tetragonal KGaF4 (space group I-4m2), (100) surface plane, 14.9 Å thick layer | LDA | VBM depth below vacuum: 8.96 eV
monoclinic Al4SiO8 (space group C2/m) | RPBE | electron effective mass m*: 0.40 mₑ
Hf3S5Te, neutral S vacancy (site 4 of 5) in a sheet, 27-atom cell | r2SCAN+rVV10 (remark: doubtful) | work function: 4.66 eV
Ti2HfCN2 (space group I4mm), neutral Hf vacancy, 30-atom cell, from the pure elements | PET-OMat-S (machine-learned potential) | defect formation energy: 4.07 eV
hexagonal ZrBr3 (space group P6_3/mcm), neutral Zr vacancy, zirconium-rich, 24 atoms/cell | MACE-MPA-0 (machine-learned potential) (remark: doubtful: it includes the strain energy of another functional's geometry) | defect formation energy: 1.24 eV
Zn2SSe (space group Pmc21), (010) surface, 6.8 Å film | LDA | electron affinity (EA): 3.93 eV
Ge3N4, (0001) film, about 8 Å thick, with As for the outermost N | HSE06@PBE | VBM depth below vacuum: 6.36 eV
trigonal AuInSn (space group P3m1), (11-20) surface plane, 3.7 Å thick layer | PBE | specific surface energy: 0.51 J m⁻²
tetragonal Ag2InGaTe4 (space group I-4) | PBEsol | incompressibility: 47 GPa
triclinic ordered In2Te1.5S1.5 (space group P1) | PBEsol | incompressibility: 22 GPa
orthorhombic YScAl2O6 (space group Imm2) | PBEsol | hole conductivity effective mass (directional harmonic mean): 1.133 mₑ
rhombohedral HgGeSb2 (space group R3m), (11-20) surface plane, 6.7 Å thick layer | LDA | work function: 4.90 eV
3C-GaP, (110) surface plane, 3.9 Å thick layer | r2SCAN+rVV10 | specific surface energy: 0.83 J m⁻² [measured: surface energy 1.9 J/m² (zinc-blende, (110) face)]
rhombohedral MnTiSe3 (space group R3m) | rev-vdW-DF2 (remark: not the ground state) | D(E) averaged from about 0.2 eV below to about 0.2 eV above E_F: 0.656 states/eV per atom | near-E_F spin polarization: 45.21 % | largest single-site spin moment (m_max): 3.866 Bohr magnetons
orthorhombic perovskite SrSnO3 (space group Pnma), (001) surface plane, 5.8 Å thick layer | HSE06@PBE | electron affinity (EA): 3.07 eV
Ni2PClBr2 (space group Pmm2) | PET-OMat-S (machine-learned potential) (remark: doubtful: it includes the strain energy of another functional's geometry) | ΔE_f: -0.34 eV per atom
monoclinic ordered In0.75Ga0.25Se (space group Pm), atomically thin sheet, layer number N = 1 | optB88-vdW | ΔE_f: -0.50 eV per atom
hexagonal BiCu (space group P6_3/mmc), (11-20) surface plane, 4.4 Å thick layer | r2SCAN | D(E) averaged from about 0.2 eV below to about 0.2 eV above E_F: 0.330 states/eV per atom
FeSb2 (space group Pnnm), (001) surface, 6.2 Å film | PBEsol (remark: doubtful) | work function: 4.33 eV
rhombohedral ordered Cs0.5Na0.5F (space group R-3m) | r2SCAN | calculated electronic band gap: 6.24 eV
tetragonal Zr3GeO8 (space group I-42m), neutral Ge-on-Zr antisite defect (8-fold site), 24-atom supercell, referenced to the pure elements | SevenNet-0 (machine-learned potential) | defect formation energy: 7.56 eV
trigonal YAl2Ge2 (space group P-3m1), substitutional Sb on the Ge site, site fraction 1/12 | revTPSS (remark: doubtful: it includes the strain energy of another functional's geometry) | ΔE_sub: 0.76 eV
cubic B4SbP3 (space group P-43m) | B3LYP | calculated electronic band gap: 2.36 eV
tetragonal CsOs2O6 (space group I4_1/amd) | PBEsol | a-axis lattice constant: 7.166 Å | lattice parameter c: 10.13 Å